r2SCAN+rVV10 predicts that the reaction O-H* + MoO2Cl2 → O-MoO2Cl* + HCl (first ligand exchange) on Si(100)-(2×1), with one OH and one H on each dimer, and every OH on the same side of the row (1.18 nm² cell) has a zero-point vibrational contribution to the activation energy out of the adsorbed precursor state of -0.15 eV, a ZPE correction to the transition state energy, referenced to the separated reactants of -0.10 eV, a ZPE(adsorbed state before reaction) − ZPE(separated reactants) of 0.05 eV and a zero-point energy correction to the reaction energy from the separated reactants to the separated products of -0.11 eV.